Calculated properties

MgAlSi (P4/nmm) by DFT-r2SCAN -> imaginary dielectric function ε_2 (interband only) at 0.5 eV 34, imaginary dielectric function ε_2 (interband only) at 0.75 eV 35, imaginary dielectric function ε_2 (interband only) at 1 eV 32, imaginary dielectric function ε_2 (interband only) at 1.25 eV 21, imaginary dielectric function ε_2 (interband only) at 1.5 eV 19, imaginary dielectric function ε_2 (interband only) at 2 eV 7.2